amorphous In-Zn-O with In:Zn = 1:3, O atom (bonded to 3 In; to 3 In and 1 Zn without the defect; 3.10 Å from the defect) at interstitial H (charge +1; as a hydroxyl; nearest metals Zn at 2.3 Å, In at 2.5 Å, In at 2.5 Å, In at 2.7 Å and In at 2.8 Å)
functional: DFT (r2SCAN)
remark: such values missed their lab check; a learned potential made the glass
¹⁷O quadrupolar coupling constant C_Q: 4.89 MHz
asymmetry ηQ of the quadrupole coupling tensor: 0.78

H3O⁺-promoted hydrolysis in water of the Ti-O bond in Ti(OSiH3)2(OH)-OSiH3, a cluster model of titanium silicate, extra explicit H2O: 3, etchant: 1 mol/L, reaction type: hydrolysis
functional: ωB97M-V/SMD//B3LYP-D4
remark: this method missed its lab check; the metal has fewer neighbors than in many solids, so may react far more easily than its film; the metal may hold too few waters; ωB97M-V's barriers on metals are below measured ones; forms with a further bridge, which can be much lower, were left out
in vacuo electronic energy contribution to the free energy of activation at 25 °C: 58.7 kJ/mol
continuum solvation contribution to the Gibbs energy of activation at 25 °C: 2.4 kJ/mol
ΔZPE‡ at 25 °C: -6.0 kJ/mol
thermal enthalpy term in the activation free energy at 25 °C: -2.0 kJ/mol
entropy correction (-TΔS) to the Gibbs activation energy at 25 °C: 4.0 kJ/mol

amorphous In-Zn-O with In:Zn = 1:5, Zn atom (bonded to 5 O; 2.51 Å from the defect) at interstitial H (charge +1; as a hydroxyl; nearest metals Zn at 2.2 Å, Zn at 2.3 Å, Zn at 2.5 Å, Zn at 2.8 Å and Zn at 2.9 Å)
functional: HSE06 on r2SCAN geometries
remark: such values missed their lab check; a learned potential made the glass
nuclear quadrupole coupling constant C_Q of ⁶⁷Zn: -19.2 MHz

4H-SiC (P6_3mc, hexagonal), complex formed by a vanadium-on-Si substitution and an As-on-Si substitution, 4H phase, net charge 0, total spin 1, silicon h site and silicon k site, approximate point group Cs
functional: PBEsol on HSE06 geometries
integrated spin density summed over all As sites: 0.02 electrons
integrated spin density summed over all C sites: 0.10 electrons
integrated spin density summed over all Si sites: 0.19 electrons
integrated spin density summed over all V sites: 1.69 electrons

otherwise hydrogen-covered silicon (110) face, band of the antisymmetric deformation of GeH3 bonded to Si (4 modes per cell) at the reacting site after the step Ge2H6(g) → GeH3* + GeH3* (at two top atoms that face each other across a trough (bare Si and bare Si)), supercell cross-section 1.3 nm²
functional: r2SCAN+rVV10
remark: not checked against measurements; the product may have lower forms
surface-normal component of the infrared intensity per cell: 2.2 km/mol

cubic Ni3Al (Pm-3m, cubic), antisite mixing between the sublattices, LRO parameter η = 0.00 (η = 1 perfectly ordered, η = 0 random), spins initialized parallel
functional: LDA on PBEsol geometries
remark: any ferromagnetism of this host is weak, and may not be real
average magnitude of the atomic magnetic moments: 0.01 Bohr magnetons
maximum absolute atomic magnetic moment: 0.23 Bohr magnetons

cubic NiSi2 (Fm-3m, cubic), Sc-on-Ni substitution
functional: optB86b-vdW on r2SCAN geometries
remark: not checked against measurements
dissolution energy of Sc with elemental bulk Sc and Ni as reference states: 2.79 eV

GaN, complex formed by a Be interstitial and a Mn-on-Ga substitution, charge +2, spin 2, about Cs symmetry, nucleus: Ga with 4 N at 1.92 to 1.95 Å, 3.24 Å from the atom with the most spin, mean of 2 alike
functional: DD-PBE0 on HSE06 geometries
Voronoi spin population of the atom: 0.013 electrons

NH2/NH-terminated β-Si3N4(0001) (6.0 NH2 nm⁻², 6.0 NH nm⁻²), band of the N-H stretch of hydrogen-bonded NH bonded to two Si (the lower in wavenumber of 2 such; one mode per cell) at the reacting site after the step N-H* + SiCl4 → N-SiCl3* + HCl, supercell cross-section 1.5 nm²
functional: rev-vdW-DF2
remark: the product may have lower forms
average bond length for the stretching mode: 1.055 Å

ZnEt2 adsorbed on fluorinated MgO(111), with 13.1 bridging F per nm², molecular adsorbate, areal density 1.09 nm⁻²
functional: ωB97M-V//r2SCAN+rVV10
remark: not checked against measurements
electronic adsorption energy ΔE_ads, exothermic negative: -0.43 eV

monoclinic BiSbTe3 (P2/m, monoclinic), Ga-on-Sb substitution, chemically ordered alloy
functional: DD-RSH-CAM
remark: a further charge may be stable; a charge may not be stable; this method missed its lab check
q_max (stable charge states): 0.00 e

m-HfO2, complex formed by a La-on-Hf substitution and a C-on-O substitution, charge +3, at a 3-fold site of O, C1 symmetry, local vibrational mode: the 2nd highest of 3, mainly a stretch of O-C
functional: RPBE at r2SCAN's lattice
remark: its lab check passed, but had no case like this
harmonic wavenumber: 1161 cm-1

ZnF2(110), reaction Zn* + F* + Hacnac(g) → Zn(acnac)* + HF(g) (acnac = 4-iminopent-2-en-2-olate) at a top Zn atom (originally bonded to 5 F), 1.65 nm² cell
functional: r2SCAN+rVV10
remark: not checked against measurements
energy change on ligand uptake: -0.63 eV

InGaZnO4 (amorphous), In atom (neighbours O at 2.02, 2.07, 2.08 and 2.18 Å; nearest metal Ga at 2.98 Å; 1.85 Å from the defect) at an O vacancy with one H 4.1 Å away (charge 0; as H on metal; the missing O was bonded to 2 In, 1 Ga and 1 Zn; the metals nearest to the vacant site are In at 1.9 Å, In at 2.1 Å, Zn at 2.2 Å, Ga at 3.3 Å and Ga at 3.4 Å)
functional: DFT (r2SCAN)
remark: not checked against measurements; a learned potential made the glass; it may ionize in a larger cell; this method's Ga and In couplings were 30 to 70% too small in two measured radicals; the isotropic part lacks core polarization; this form is never the stable one in HSE06
isotropic part of the ¹¹⁵In hyperfine tensor: 391 MHz
A_min(¹¹⁵In) (hyperfine principal value of smallest magnitude): 364 MHz
¹¹⁵In hyperfine coupling tensor principal component (intermediate in magnitude): 370 MHz
largest-magnitude eigenvalue of the In-115 hyperfine matrix: 439 MHz

InP, complex formed by a S-on-P substitution and a C-on-P substitution, charge state 0
functional: DFT (r2SCAN)
remark: such values missed their lab check, which had only other elements; one k-point can split like atoms by about 0.3 eV
average change in phosphorus 2p binding energy from its perfect-crystal value for 2 atoms 5.4 Å from the defect center (initial-state approximation): -0.11 eV
initial-state P 2p BE shift vs. pristine bulk (one atom, 6.2 Å from defect center): -0.11 eV
initial-state P 2p BE shift vs. pristine bulk (one atom, 6.3 Å from defect center): 0.12 eV

Ga2O3 (amorphous), O atom (bonded to 3 Ga; to 4 Ga without the defect; 3.03 Å from the defect) at interstitial H (charge +1; as a hydroxyl; nearest metals Ga at 2.3 Å, Ga at 2.3 Å, Ga at 2.5 Å, Ga at 2.5 Å and Ga at 3.1 Å)
functional: LAK on r2SCAN geometries
remark: such values missed their lab check; a learned potential made the glass
¹⁷O quadrupolar coupling constant C_Q: -4.10 MHz